| crystal | symmetry | method | mean Ba–neighbor distance (6 nearest neighbors) [Å] | mean Sr–neighbor distance (6 nearest neighbors) [Å] |
|---|---|---|---|---|
| Ba3Sr3S2Se4 | Cm | DFT-HSE06 | 3.222 | 3.164 |
| Ba2SrAu3O6 | C2/m | DFT-r2SCAN | 2.669 | 2.518 |